DFT results

- BN [F-43m], O on N's site, charge 0, spin 1/2, about Td symmetry, nucleus: B with 3 N at 1.53 Å and 1 O at 1.65 Å, with the most spin, mean of 4 alike: HSE06 (remark: this charge is never the stable one; may not be the lowest state of this charge; not fully relaxed; the cell is far too small for this state) C_Q(¹¹B) 2.15 MHz, EFG asymmetry parameter η 0.00, N↑ − N↓ in the atom's Voronoi cell 0.036 electrons, s contribution to the site's PAW-sphere spin magnetisation 0.002 electrons, local p-channel spin population (PAW-sphere projection) 0.020 electrons
- 4H-SiC [P63mc], B on Si's site next to B on Si's site, 4H polytype, charge -1, spin 1/2, on the hexagonal site of Si and the hexagonal site of Si, about C1 symmetry, nucleus: B with 4 C at 1.67 to 1.79 Å, part of the defect, 1.67 Å from the atom with the most spin: HSE06 C_Q(¹¹B) -0.55 MHz, EFG asymmetry parameter η 0.74, N↑ − N↓ in the atom's Voronoi cell -0.004 electrons, s contribution to the site's PAW-sphere spin magnetisation -0.004 electrons, local p-channel spin population (PAW-sphere projection) -0.009 electrons
- zinc-blende Si0.5Ge0.5 [F-43m], nearest-neighbor V_Si–B_Ge pair, an ordered alloy, charge 0, spin 1/2, about Cs symmetry, nucleus: B with 3 Si at 2.03 Å, part of the defect, 4.38 Å from the atom with the most spin: HSE06 C_Q(¹¹B) 4.02 MHz, EFG asymmetry parameter η 0.01, N↑ − N↓ in the atom's Voronoi cell 0.000 electrons, local p-channel spin population (PAW-sphere projection) 0.001 electrons
- baddeleyite-type HfO2, B_i defect, charge +2, spin 1/2, about C1 symmetry, nucleus: B with 3 O at 1.44 to 1.48 Å and 3 Hf at 2.60 to 2.71 Å, part of the defect and with the most spin: r2SCAN on HSE06 geometries (remark: this charge is never the stable one; the sign means little, as η is near 1) C_Q(¹¹B) -0.29 MHz
- low quartz (O2Si), nearest-neighbor B_Si–Al_Si pair, charge -1, spin 1/2, about C1 symmetry, nucleus: B with 4 O at 1.43 to 1.53 Å, part of the defect, 1.53 Å from the atom with the most spin: HSE06 (remark: HSE06, which gave the structure, may spread the hole too far) C_Q(¹¹B) 0.97 MHz, EFG asymmetry parameter η 0.36, N↑ − N↓ in the atom's Voronoi cell -0.014 electrons, s contribution to the site's PAW-sphere spin magnetisation -0.004 electrons, local p-channel spin population (PAW-sphere projection) -0.013 electrons
- diamond cubic Si, nearest-neighbor B_Si–Al_Si pair, charge -1, spin 1/2, about C3v symmetry, nucleus: B with 3 Si at 2.04 Å and 1 Al at 2.28 Å, part of the defect and with the most spin: r2SCAN on HSE06 geometries (remark: probably depends on the cell's size) C_Q(¹¹B) 0.63 MHz, N↑ − N↓ in the atom's Voronoi cell 0.198 electrons